First-principles data

Compound & Case & Theory & Remark & Result \\
\hline
tetragonal P42/nmc Hf₀.₅Zr₀.₅O₂ with Mg and Ta substituting 6.25% and 12.5% of the cations, respectively & fully relaxed Hf₁₃Zr₁₃Ta₄Mg₂O₆₄ supercell, one special quasi-random structure & r2SCAN+rVV10 & the tetragonal cell is distorted, and is tetragonal only on average & ECN(Mg) 4.8; average bond length lav of Mg 2.059 Å; ECN(O) 3.2; average bond length lav of O 2.113 Å \\
Zn₂SnO₄ (P₄₁₂₂) doped with 3.1×10^21 cm^-3 Ti on Zn sites (12.5% substitution) & periodically repeated neutral dopants, site with 6 O neighbors, r2SCAN lattice constants of the pristine host, no SOC & r2SCAN meta-GGA & the same calculation in HSE06 missed its lab check; the mass is rough, as the band is strongly mixed & optical (conductivity) effective mass of electrons 0.707 m0; unscreened plasma energy ħω_p 2.45 eV \\
theta-aluminum(III) oxide & hafnium substitutional on aluminum adjacent to a fluorine substitutional on oxygen, charge -1, spin 1/2, on the O site with 3 Al at a mean 1.83 Å and the Al site with 6 O at a mean 1.93 Å, about C1 symmetry, nucleus: O with 3 Al at 1.74 to 1.87 Å, 3.46 Å from the atom with the most spin & DD-PBE0 on HSE06 geometries & - & isotropic hyperfine parameter a for ¹⁷O -23.8 MHz; uniaxial hyperfine constant b of the oxygen-17 nucleus (A∥ = a + 2b) -2.37 MHz; nuclear quadrupole coupling constant of ¹⁷O 4.09 MHz; Voronoi spin population of the atom 0.019 electrons \\
aqueous-phase reaction between SiF₃(SiH₂F) and H₂O forming SiH₃F and SiF₃(OH) & purely implicit solvation in pure water, undissociated molecules at 1 M & DLPNO-CCSD(T)/CBS//B3LYP-D4 plus ωB97M-V/SMD solvation & checked against only a few measurements & free-energy change ΔG from reactants to products at 25 °C -136.4 kJ mol⁻¹ \\